LDA run on CaNiO2 [P4/mmm] finished: ΔHf = -2.3 eV/atom